## tetragonal CuRh₂Se₄ [I4₁/amd], point defect Pt_{Rh}, sublattice concentration 1/8
r²SCAN results
substitutional energy: 0.14 eV

## In3Al3As4Sb2 [Cm], Sn substituting for In (next to 2 As and 2 Sb), 1 in 9
GGA-PBEsol results
remark: doubtful
substitutional energy: 0.56 eV

## cubic PbZn₃S₄ [P4̄3m], point defect Li_{Zn}, sublattice concentration 1/12
r²SCAN results
substitutional energy: -0.98 eV

## hexagonal LaAuAs [P6₃/mmc], point defect Si_{As}, sublattice concentration 1/8
r2SCAN+SOC results
substitutional energy: 0.12 eV

## trigonal Sn₃PtS₃Se₅ [P3m1], point defect Bi_{Sn} (site 2 of 3), sublattice concentration 1/9
r2SCAN+rVV10 results
substitutional energy: 1.09 eV

## CaMg8Pd4 [C2/m], Cu substituting for Pd, 1 in 8
HSE results
remark: doubtful: it includes the strain energy of another functional's geometry
substitutional energy: 1.57 eV

## rhombohedral GaAl₆As₇ [R3], point defect Se_{As} (site 1 of 3), sublattice concentration 1/28
GAM results
remark: doubtful: it includes the strain energy of another functional's geometry
substitutional energy: 0.74 eV

## SbSeCl, I substituting for Se in a sheet, 1 in 10
GGA-PBEsol results
remark: doubtful
substitutional energy: 0.36 eV

## monoclinic Sb₂AsS₂ [C2/m], point defect Al_{Sb} (3-fold site), sublattice concentration 1/12
r2SCAN+D3(BJ) results
substitutional energy: -0.16 eV

## monoclinic silicon diphosphate (SiP₂O₇) [P2₁/c], point defect In_{Si}, sublattice concentration 1/4
GGA-PBEsol results
substitutional energy: 5.53 eV

## L12 NbRu₃, point defect Pd_{Nb}, sublattice concentration 1/8
HSE results
remark: doubtful
substitutional energy: 2.44 eV

## monoclinic CdZn₂S₃ [Cm], point defect In_{Cd} (site 2 of 2), sublattice concentration 1/6
GGA-PBEsol results
substitutional energy: 1.17 eV